Calculated properties

* (VO)2(SeO3)3 (P21/c), neutral O vacancy, site 4e at 0.45 0.17 0.07, O-rich: r²SCAN E_form 2.10 eV
* monoclinic ZrO₂, defect pair of silicon incorporated on the zirconium sublattice and a fluorine interstitial: r²SCAN (remark: the host may rearrange around Si_Zr–F_i(0); Si_Zr–F_i can rearrange into a lower defect) (0/-) CTL above the VBM 0.87 eV